Compound  Space group  System  Method  Result
Ti4SiC2S  P-6m2  -  r²SCAN  phonon-limited basal-plane resistivity at room temperature 28.75 μΩ-cm; phonon contribution to the c-axis resistivity at room temperature 29.66 μΩ-cm; EPC constant λ 0.349; electron mean free path (EMFP) at room temperature 7.008 nm
In3Se  R-3m  -  GGA-PBEsol  phonon-limited basal-plane resistivity at room temperature 28.45 μΩ-cm; phonon contribution to the c-axis resistivity at room temperature 26.56 μΩ-cm; EPC constant λ 0.895; electron mean free path (EMFP) at room temperature 5.255 nm
Y4RuCu3  P4/mmm  -  r²SCAN  phonon-limited basal-plane resistivity at room temperature 21.99 μΩ-cm; phonon contribution to the c-axis resistivity at room temperature 25.12 μΩ-cm; EPC constant λ 0.384; electron mean free path (EMFP) at room temperature 6.115 nm
Hf2Ta3NbN6  P-6m2  -  r²SCAN  phonon-limited basal-plane resistivity at room temperature 43.90 μΩ-cm; phonon contribution to the c-axis resistivity at room temperature 53.09 μΩ-cm; EPC constant λ 0.448; electron mean free path (EMFP) at room temperature 5.166 nm
MgYSc2O  P4/mmm  -  r²SCAN  phonon-limited basal-plane resistivity at room temperature 35.00 μΩ-cm; phonon contribution to the c-axis resistivity at room temperature 35.14 μΩ-cm; EPC constant λ 0.278; electron mean free path (EMFP) at room temperature 6.521 nm
Ir2ZnGa  P4/mmm  at the lattice parameters of Ir2ZnAl  GGA-PBEsol  phonon-limited basal-plane resistivity at room temperature 2.898 μΩ-cm; phonon contribution to the c-axis resistivity at room temperature 3.099 μΩ-cm; EPC constant λ 0.118; electron mean free path (EMFP) at room temperature 38.41 nm
Ca2Rh  I4/mmm  -  r²SCAN  phonon-limited basal-plane resistivity at room temperature 4.966 μΩ-cm; phonon contribution to the c-axis resistivity at room temperature 5.486 μΩ-cm; EPC constant λ 0.112; electron mean free path (EMFP) at room temperature 30.36 nm
CaAuZn2Sn  I4mm  -  r²SCAN  phonon-limited basal-plane resistivity at room temperature 22.66 μΩ-cm; phonon contribution to the c-axis resistivity at room temperature 15.98 μΩ-cm; EPC constant λ 0.632; electron mean free path (EMFP) at room temperature 6.423 nm
MgCo3Al2  P4/mmm  -  r²SCAN  phonon-limited basal-plane resistivity at room temperature 3.426 μΩ-cm; phonon contribution to the c-axis resistivity at room temperature 4.321 μΩ-cm; EPC constant λ 0.069; electron mean free path (EMFP) at room temperature 39.63 nm
Pt5Zn  P4/mmm  -  r²SCAN  phonon-limited basal-plane resistivity at room temperature 14.44 μΩ-cm; phonon contribution to the c-axis resistivity at room temperature 29.14 μΩ-cm; EPC constant λ 0.679; electron mean free path (EMFP) at room temperature 5.280 nm
SrZn2InSi  I4mm  -  r²SCAN  phonon-limited basal-plane resistivity at room temperature 14.20 μΩ-cm; phonon contribution to the c-axis resistivity at room temperature 44.39 μΩ-cm; EPC constant λ 0.324; electron mean free path (EMFP) at room temperature 12.79 nm
NbVRuC  P-6m2  -  r²SCAN  phonon-limited basal-plane resistivity at room temperature 48.81 μΩ-cm; phonon contribution to the c-axis resistivity at room temperature 110.8 μΩ-cm; EPC constant λ 1.204; electron mean free path (EMFP) at room temperature 1.887 nm
MoAl5  P-62m  -  r²SCAN  phonon-limited basal-plane resistivity at room temperature 38.99 μΩ-cm; phonon contribution to the c-axis resistivity at room temperature 20.90 μΩ-cm; electron mean free path (EMFP) at room temperature 4.920 nm
MgHfZrPd  P4mm  -  r²SCAN  phonon-limited basal-plane resistivity at room temperature 16.09 μΩ-cm; phonon contribution to the c-axis resistivity at room temperature 24.34 μΩ-cm; EPC constant λ 0.300; electron mean free path (EMFP) at room temperature 9.070 nm
Lu3Zn2Ga  P4/mmm  on the lattice of Y3Zn2Ga  r²SCAN  phonon-limited basal-plane resistivity at room temperature 27.89 μΩ-cm; phonon contribution to the c-axis resistivity at room temperature 30.44 μΩ-cm; EPC constant λ 0.411; electron mean free path (EMFP) at room temperature 5.464 nm
Y3PdAl3Ge2  P-62m  -  r²SCAN  phonon-limited basal-plane resistivity at room temperature 50.20 μΩ-cm; phonon contribution to the c-axis resistivity at room temperature 68.04 μΩ-cm; EPC constant λ 0.474; electron mean free path (EMFP) at room temperature 5.479 nm